First-principles data

silicon (100) surface, 2×1 dimer reconstruction, with one hydrogen atom on each dimer atom, reaction Si-H* + SiCl4 → Si-SiCl3* + HCl, simulation cell cross-section 1.18 nm² by HSE06-D3(BJ)//r²SCAN+rVV10 (remark: not checked against measurements; other bonds change too) → reaction energy (from the separated reactants to the adsorbed products) -0.04 eV, reaction energy (from the separated reactants to the separated products) 0.18 eV, desorption energy of the gaseous product 0.21 eV
Cu substituting for Ni at the (011) twin boundary in MnP-type NiSi, most stable site, one solute atom per 0.66 nm² by r2SCAN → shortest Cu-Si distance from the solute 2.38 Å, shortest Cu-Ni distance from the solute 2.57 Å, Bader charge of the Cu solute -0.12 e, Voronoi volume of the Cu solute 12.7 Å³
amorphous In-Ga oxide (In:Ga = 1:1), In atom (bonded to 6 O; 3.30 Å from the defect) at interstitial H (charge -1; as a hydroxyl; nearest metals Ga at 2.5 Å, In at 2.6 Å, In at 2.8 Å, In at 2.9 Å and In at 3.0 Å) by r2SCAN (remark: not checked against measurements; a learned potential made the glass; metals trap two of the electrons, and in HSE06 such forms are almost never as stable as charge +1; includes a lasting rearrangement of the glass; without the cell's charged background, about 0.2 eV higher per unit of positive charge; with the core hole its sign may differ) → initial-state In 1s binding-energy shift (relative to its element's mean in the defect-free film) -0.18 eV, initial-state In 1s binding-energy shift (relative to the same atom without the defect) -0.07 eV
amorphous SiBCN (hydrogen content 8 at.%, cell composition Si28B24N54C8H10), one CO molecule by transition-state theory on r²SCAN on r²SCAN+rVV10 geometries (remark: not checked against measurements; the glass is a bond-switching model; for the intact gas, which may also react with the glass; may be too low, as a cell with no path isn't counted; uncertain by an order of magnitude or more; a real film may be far more permeable) → log10 of the permeability in mol/(m s Pa) (dilute gas, 200 °C, median over 4 cells) -29.3, log10 of the permeability in mol/(m s Pa) (dilute gas, 400 °C, median over 4 cells) -25.2